[PBE force theorem] VFeO3 (R3c), transition: Néel: Curie-Weiss temperature by the force theorem = -947 K